Computed values

transition state in the aqueous cleavage of the B-O bond of [BF3-OSiH3]⁻ (a cluster model of borosilicate glass) by OH⁻, 3 further explicit waters, etchant at 1 mol/L, direct path with no adduct; at this point: B-O forms, B-O breaks and H transfer by B3LYP-D4/C-PCM (remark: continuum solvation is poor at so high a charge) → internuclear distance of the scissile B–O bond to the leaving group 2.428 Å, abs(ν_imag) 345 cm-1, incipient B–O bond length 2.273 Å, attack angle relative to the bond to the leaving group 176 deg
second intermediate in the aqueous cleavage of the B-O bond of BF2-OSi(OH)3 (a cluster model of borosilicate glass) by H3PO4 with H3O⁺, 3 further explicit waters, etchant at 1 mol/L, its parts already together, associative path; at this point: adduct by B3LYP-D4/C-PCM → internuclear distance of the scissile B–O bond to the leaving group 1.554 Å